Calculated properties

HSE06//r2SCAN+rVV10 run on 7.5 Br/nm² adsorbed on the initially bare 4H-SiC (11-20) surface, 1.07 nm² cell (remark: r2SCAN+rVV10 missed its lab check on level shifts) finished: energy of the highest occupied electronic state in the slab's upper half, with the vacuum level at zero = -6.81 eV, CBM of the slab's upper half vs. vacuum = -4.71 eV
RPBE//r2SCAN+rVV10 run on Cl-treated α-Al2O3(0001) with 5.1 terminal Cl and 5.1 μ-OH per nm², reaction O-H* + Ta(NMe2)5 → O-Ta(NMe2)4* + HNMe2 (first ligand exchange), 1.37 nm² cell (remark: not checked against measurements) finished: precursor-state adsorption energy before reaction (negative = bound) = 0.44 eV, reaction energy at the most stable site found, from separated reactants to separated products = 1.50 eV
rev-vdW-DF2 run on adsorbed Rh(C2H4)2(acac) on rhodium (211) carrying 7.9 O adatoms/nm², 1.78 nm² cell, acac: acetylacetonate (remark: this method missed its lab check on clean surfaces; the surface itself rearranges; it binds differently on the clean surface) finished: ΔE_ads relative to the clean surface (positive = weaker adsorption) = 1.11 eV
RPBE run on Mn substituting for Mo at the tetragonal MoSi2(110)/Ta-terminated WC-type TaN(0001) coincidence interface, one solute atom per 0.71 nm², matched at 4:9 surface cells, rotated by 0.1°, TaN strained by 2.8% and 2.5% (remark: not checked against measurements; an idealized interface, with no sites tried inside the TaN) finished: energy change on moving the solute from a substitutional site in bulk MoSi2 to the most stable segregation site = -0.83 eV
RPBE run on single Re adatom on the W(100) surface (remark: the same calculation in r2SCAN+rVV10 missed its lab check on barriers) finished: minimum activation energy for surface diffusion by hopping = 2.170 eV, second-lowest directional hopping barrier for surface diffusion = 2.231 eV, barrier for replacement of a surface-layer atom by the adatom (exchange process) = 2.008 eV
harmonic transition-state theory on optB88-vdW//rev-vdW-DF2 run on the reaction AlHBr2* → AlBr2* + H* on Al-terminated D023-ZrAl3(110) (remark: the same calculation in rev-vdW-DF2 missed its lab check on barriers) finished: lg(k_fwd/s⁻¹) at 200 °C = 10.3, lg(k_fwd/s⁻¹) at 300 °C = 10.9, lg(k_fwd/s⁻¹) at 400 °C = 11.3, common logarithm of the rate constant of the back reaction in s⁻¹ per site, at 300 °C and unit coverages = 11.9, log10 γ at 300 °C, γ = reaction probability per gas-surface collision = 0.0
r2SCAN meta-GGA run on polar orthorhombic (Pca21) HfO2 with La on 6.25% of the cation sites and Nb on 6.25% of the cation sites, clamped to the polar phase's (001) plane at -2% biaxial strain, in its own lowest orientation, one quasi-random Hf28La2Nb2O64 cell (remark: not checked against measurements) finished: minimum pseudocubic lattice parameter = 4.969 Å, intermediate edge length of the pseudocubic cell = 5.171 Å, pseudocubic long-axis length = 5.296 Å
r2SCAN+rVV10 on rev-vdW-DF2 geometries run on unmodified copper (110), ordered monolayer of the carboxylic acid C11H5F17O2 (R-COOH → RCOO* + ½ H2, R = 1H,1H,2H,2H-perfluorodecyl), 2.79 molecules per nm², 1 per cell (remark: not checked against measurements; a thicker slab binds a little more weakly) finished: ΔE_rxn per molecule (vs uncoated surface + gas, negative if favourable) = -2.21 eV
RPBE//rev-vdW-DF2 run on the reaction SiH2I2* → SiHI2* + H* on Ni/Si-terminated NiSi(111) precovered with 7.8 Ni per nm², 1.16 nm² cell (remark: an adsorbate has partly split; an adsorbed state may be short-lived; the path may rise further; only an estimate, as no saddle converged; further bonds break past the saddle; the top lies below the separated reactants or products) finished: reverse Ea relative to isolated adsorbed products = -0.32 eV
r2SCAN meta-GGA run on amorphous ternary oxide containing indium and zinc in a mole ratio of 5 to 1, O atom (bonded to 3 In; to 4 In without the defect; 2.87 Å from the defect) at interstitial H (charge -1; as H on metal; nearest metals In at 1.9 Å, In at 1.9 Å, In at 3.2 Å, In at 3.2 Å and In at 3.5 Å) (remark: such values missed their lab check; a learned potential made the glass; usually not the lowest form at this charge; includes a lasting rearrangement of the glass) finished: ¹⁷O NMR quadrupolar coupling parameter C_Q = 3.00 MHz, quadrupolar asymmetry parameter ηQ = 0.52
LDA on r2SCAN+rVV10 geometries run on free-standing wurtzite (P6_3mc) ZnO(0001) slab with 6 cation layers, 2×2 cell, with 4 × (F⁻ added on the positive face and H⁺ added on the negative face) per 36 Å² cell (remark: not checked against measurements; the relaxation didn't fully converge; unsure, as the film's gap is nearly or fully closed in r2SCAN+rVV10; without spin, though a triplet is lower in r2SCAN+rVV10; some molecules are loosely bound and turn easily; sensitive to the arrangement of H) finished: difference in vacuum energy level, positively poled face minus negatively poled face = 4.54 eV
binary-encounter-Bethe (BEB) theory on Hartree-Fock orbitals with an ωB97M-V threshold run on gaseous AlHBr, name: bromohydridoaluminium (remark: this method missed its lab check) finished: total electron ionization (EI) cross-section maximum = 8.03 Å²
HSE06 ΔSCF run on o-phase Hf0.5Zr0.5O2(100) on an amorphous SiO2 layer, Hf atom (bonded to 7 O at 2.03 to 2.57 Å; 3.7 Å from the defect's centre; 1.0 Å into the orthorhombic Hf0.5Zr0.5O2 from the interface) at an O vacancy with added 2 H (charge +4; 0.7 Å into the amorphous SiO2 from the interface) in a stack (remark: atoms' shifts narrowly missed their lab check; one small model of the interface; the alloy is an ordered stand-in; the passivant doesn't stay bonded at the defect; the frozen core made Hf's shifts 21% too large in test molecules) finished: ΔBE Hf 4f vs. the mean reference line in pristine orthorhombic Hf0.5Zr0.5O2 = 1.74 eV
r2SCAN-D4//ωB97X-D3(BJ) run on TaCl5 + Ga(CH3)3 → Ta(CH3)Cl4 + Ga(CH3)2Cl (gas-phase ligand exchange) (remark: not checked against measurements) finished: TS enthalpy at 298 K relative to separated reactants (singlet pathway, step 1 of 2) = -18.9 kJ/mol
HSE06 hybrid DFT run on indium(III) phosphide, vacancy–sulfur defect pair (V_In–S_P), in its lowest form at each charge finished: relaxation volume of the defect with charge -1, electron chemical potential at the VBM = -12.7 Å^3, relaxation volume at charge -1, Fermi level at the bottom of the conduction band = -26.9 Å^3, biaxial strain coefficient of the defect formation energy ((001) plane, tensile positive), lowest value over all orientations, charge state -1, Fermi energy at the valence-band edge = 39 meV/%, maximum dE_f/dε over defect orientations for biaxial tensile strain in the (001) plane, q = -1, EF at the VBM = 57 meV/%, rate of change of the formation energy with uniaxial-stress tensile strain along [110], q = -1, Fermi energy at the valence band edge, lowest value over orientations = 10 meV/%, maximum strain derivative of the defect formation energy over orientations, uniaxial tension along [110], charge state -1, Fermi level at the VBM = 46 meV/%
optB86b-vdW on r2SCAN geometries run on vanadium aluminum carbide (P6_3/mmc, #194), vacancy-assisted scandium migration, on Al's site, paired with a vacancy of Al (remark: the same calculation in r2SCAN missed its lab check; an upper bound) finished: activation energy for diffusion with a frozen-in vacancy concentration = 0.85 eV
r2SCAN ΔSCF on r2SCAN+rVV10 geometries run on Ta(110) (clean surface), surface Ta atom (bonded to H and 10 Ta, and to C and Al of the adsorbate; level with the adsorbate-free surface's top heavy atom) beside reacted AlMe2(OiPr) (split into C5H12AlO (on Ta) and H (on Ta)), coverage 0.81 per nm² (remark: its lab check passed, but had no case like this; other products may be lower) finished: Ta 4f7/2 BE (vs. EF, one-point calibration to experiment) = 21.90 eV, Ta 4f7/2 binding energy shift relative to the substrate peak = 0.33 eV, initial-state contribution to the Ta 4f7/2 core-level shift relative to the substrate peak = 0.31 eV, relaxation contribution to the Ta 4f7/2 chemical shift with respect to the substrate peak = 0.02 eV
r2SCAN+rVV10 with HSE06 band edges run on Al2SbAs (P-4m2), Mg on Al's site, an ordered alloy, with the pure elements as reservoirs (remark: not checked against measurements) finished: formation energy with the Fermi level at midgap = 0.23 eV, ground-state defect charge for EF − EV = Eg/2 = -1 e
PBE0-D3(BJ)/SMD//B3LYP-D4 run on aqueous oxidation of the Si(OH)2-Si back bond at an edge site of an H-capped Si10 cluster modelling silicon (100), by H2O2 with F⁻, 3 further explicit waters, etchant at 1 mol/L, its parts already together, multistep oxidation (remark: this method missed its lab check) finished: Δ‡G at 25 °C (greatest increase from the reactants or any preceding local minimum) = 63.2 kJ/mol, per-bond log10 TST rate (rate in s⁻¹) for 1 M preassociated etchant at T = 25 °C = 1.7
HISS + one-dimensional multiphonon theory with HSE06 coupling run on HfZrO4 (Pc), vacancy of O next to a vacancy of Zr, on the O site with 1 Hf + 2 Zr neighbours at a mean 2.11 Å, net spin 0 μB at charge -2 and 1 μB at charge -3 (remark: such values missed their lab check badly, and real capture can be far faster) finished: direct NMP electron capture cross section, 300 K, charge state -2 = 1.1e-18 cm²
LAK on r2SCAN geometries run on amorphous ternary oxide containing gallium and zinc in a mole ratio of 2 to 1, O atom (bonded to 1 Ga and 2 Zn; 3.15 Å from the defect) at interstitial H (charge -1; as H on metal; nearest metals Zn at 1.6 Å, Ga at 1.9 Å, Ga at 2.9 Å, Ga at 2.9 Å and Ga at 3.0 Å) (remark: such values missed their lab check; a learned potential made the glass; usually not the lowest form at this charge) finished: ¹⁷O NMR quadrupolar coupling parameter C_Q = 4.43 MHz
HSE06 ΔSCF on r2SCAN+rVV10 geometries run on zinc-blende ZnS(110) with a monolayer of H2S (one per top-layer Zn) that is one-third dissociated to SH and H, Cl atom (in Cl3Ti; bonded to Ti; one of 3 alike) of the adsorbed product of the step S-H* + TiCl4 → S-TiCl3* + HCl, coverage 0.82 per nm² (remark: not checked against measurements; the surface is metastable, as it has a lower form; the product may have lower forms) finished: ΔBE(Cl 2p3/2) vs. Cl bonded to Ti in TiCl4(g) = -2.13 eV
PBEsol on r2SCAN+rVV10 geometries run on a free-standing (-111) film of 6 cation layers cut from monoclinic (P21/c) HfO2, with 2 H2O taken up on each face, doped with 1 Al for Hf and 1 interstitial H per 44 Å² cell, dopants in the middle layers (remark: not checked against measurements; sensitive to the arrangement of H) finished: absolute difference in vacuum-level step between the doped and undoped films = 0.22 eV
DFT (PBEsol) run on aluminum (Fm-3m, #225), random distribution of Ge on the Al sublattice, 5.8 per 100 lattice sites finished: typical nearest-neighbour Ge–Ge separation = 3.65 Å, typical interatomic distance from germanium to the closest aluminum atom = 2.81 Å, typical nearest-neighbour Al–Al separation = 2.83 Å
ωB97M-V//ωB97X-D3(BJ) run on gaseous YCp2(SH), name: bis(cyclopentadienyl)(sulfanyl)yttrium finished: ΔE for cation relaxation from the neutral equilibrium structure = -0.59 eV, anion energy change on optimisation from the neutral molecule's geometry = -0.11 eV
HSE06 hybrid DFT run on cubic Sc2O3 (Ia-3), In migration by the interstitial mechanism, path: the lowest for long-range travel, charge +3 (remark: a rival form or path lies close; not checked against measurements) finished: ΔVm (> 0 if the migration barrier rises under compression) = 7.6 Å^3, biaxial strain sensitivity of the activation energy for migration, (001) plane, tension positive, signed minimum over orientations = -128 meV/%, maximum ∂Em/∂ε_biax over orientations, (001) plane, tensile strain positive = -67 meV/%, lowest (signed) strain coefficient of the migration energy among orientations, under uniaxial tension along [110] = -72 meV/%, (∂Em/∂ε)_max over orientations, uniaxial stress along [110], tension positive = -7 meV/%
optB88-vdW//rev-vdW-DF2 run on decomposition of an adsorbed EtCp ligand to adsorbed cyclo[C(CH2CH2)CHCHCHCH] and adsorbed H on Ir(100) (remark: not checked against measurements) finished: ΔE of reaction with adsorbates at infinite separation = -0.40 eV
r2SCAN meta-GGA run on amorphous ternary oxide containing indium and gallium in a mole ratio of 1 to 2, O atom (bonded to 3 Ga; 2.54 Å from the defect) at an O vacancy holding one H (charge +1; as H on metal; the missing O was bonded to 1 In and 2 Ga; nearest metals Ga at 1.9 Å, In at 2.2 Å, Ga at 2.3 Å, Ga at 3.1 Å and Ga at 3.7 Å) (remark: such values missed their lab check; a learned potential made the glass) finished: ¹⁷O NMR quadrupolar coupling parameter C_Q = 4.88 MHz, quadrupolar asymmetry parameter ηQ = 0.23
r2SCAN meta-GGA run on amorphous ternary oxide containing indium and zinc in a mole ratio of 2 to 1, O atom (bonded to 2 In and 1 Zn; 3.58 Å from the defect) at an O vacancy with one H 4.4 Å away (charge -1; as H on metal; the missing O was bonded to 2 In and 2 Zn; the metals nearest to the vacant site are In at 1.8 Å, In at 2.0 Å, Zn at 2.2 Å, Zn at 3.2 Å and In at 3.5 Å) (remark: such values missed their lab check; a learned potential made the glass; the structure isn't a minimum in HSE06; it may ionize in a larger cell; metals trap two of the electrons, and in HSE06 such forms are almost never as stable as charge +1) finished: ¹⁷O NMR quadrupolar coupling parameter C_Q = 3.54 MHz, quadrupolar asymmetry parameter ηQ = 0.42
RPBE on r2SCAN geometries run on tantalum monocarbide (Fm-3m, #225), indium incorporated on the carbon sublattice (remark: not checked against measurements) finished: In impurity formation energy, referenced to bulk In and diamond = 8.41 eV
HSE06 on r2SCAN+rVV10 geometries run on Gd-substituted GaN in the layered hexagonal phase, kept flat, with Gd at 33.3% cation-site occupancy, clamped to the wurtzite phase's (0001) plane at +1% biaxial strain, one quasi-random Ga32Gd16N48 cell (remark: not checked against measurements; 4f levels left out) finished: anion-aligned VBM shift from the wurtzite film = 0.54 eV, lowest unoccupied level with respect to that of the wurtzite film, using the anions for alignment = 0.07 eV
r2SCAN meta-GGA run on gallium(III) nitride, vacancy–boron defect pair (V_N–B_Ga), net spin 1 μB at charge +2 and 0 μB at charge +1, in a metastable form at charge +1 (remark: one charge is never the lowest (negative U)) finished: configuration-coordinate difference ΔQ between the q = +2 and q = +1 equilibrium geometries = 3.66 amu^½ Å, largest single-atom relaxation between charge states +2 and +1 = 0.26 Å